Simulation summary

compound; symmetry; case; theory; result
CuAgAuGa; F-43m; 197Au Mössbauer spectroscopy; r2SCAN; quadrupole splitting (Au) 0.00 mm/s
Nd2Ru3Ge5; Ibam; -; r2SCAN; "states at the Fermi level per eV per atom of its element (Nd 5d) 0.14; states at the Fermi level per eV per atom of its element (Ru 4d) 0.23; states at the Fermi level per eV per atom of its element (Ge 4s) 0.010; states at the Fermi level per eV per atom of its element (Ge 4p) 0.091"